Compound; Symmetry; System; Functional; Remark; Formation energy [eV/atom]; experiment
CdO; Fm-3m; -; r2SCAN; -; -1.3; formation enthalpy = -258.2 kJ/mol (monteponite)
Pb₄Sn₂S₄TeSe; Amm2, #38; -; PET-OMat-S (machine-learned potential); -; -0.5; -
Mg₂Al₃InS₈; R-3m, #166; -; PET-OMAD-S (machine-learned potential); -; -1.1; -
AlIn7O12; P1; -; PBEsol; -; -1.8; -
Na3As-type rubidium arsenide; P6₃/mmc, #194; -; PET-OMat-S (machine-learned potential); -; -0.3; -
Pb₂STe; C2/m, #12; -; PBE; doubtful: it includes the strain energy of another functional's geometry; -0.4; -
CsKAgSbCl₆; F-43m, #216; -; PBE+D3; -; -1.4; -
NbSeTe; P-3m1, #164; two-dimensional (2D) nanosheet, 1 ML; rev-vdW-DF2; doubtful: it includes the strain energy of another functional's geometry; -0.6; -
Cs₃CuAu₂Zr₃N₆; C222, #21; -; PBE; -; -0.4; -
In₂Ga₂SbAsBi₂; R3m, #160; -; r2SCAN; -; -0.1; -
VReSi₄; C2/m, #12; -; r2SCAN; doubtful: it includes the strain energy of another functional's geometry; -0.4; -
W₄Se₃Te₅; Pm, #6; -; rev-vdW-DF2; -; -0.1; -
Mg2TiGeO6; R3; -; PBEsol; -; -2.6; -
Pb₂TeSe; Cm, #8; -; PET-OMAD-S (machine-learned potential); -; -0.4; -
Sb3GaSe4Te2; Cm; -; LDA; doubtful: it includes the strain energy of another functional's geometry; -0.2; -
In6Ga4Al2As9N3; P3m1; -; PET-MAD-S 1.6 (machine-learned potential); -; -0.2; -
VWSi; P-62m, #189; -; r2SCAN; -; -0.3; -
AlIn₃PAs₂Sb; Pm, #6; -; MACE-MPA-0 (machine-learned potential); -; -0.2; -
HfVS₄; P2/c, #13; two-dimensional (2D) nanosheet, 1 ML; PBE+D3(BJ); -; -1.2; -
Rb2CrF6; Fm-3m; -; PBEsol; -; -2.8; -
Ti₂NbN₃; P-3m1, #164; -; MACE-MPA-0 (machine-learned potential); -; -1.5; -
Pb₇S₆Se; C2/m, #12; -; PBE; -; -0.6; -
Y₂TaNbO₈; C2, #5; -; LDA; doubtful: it includes the strain energy of another functional's geometry; -3.6; -
SrSiN₂; Cmce, #64; -; PBEsol; -; -1.3; -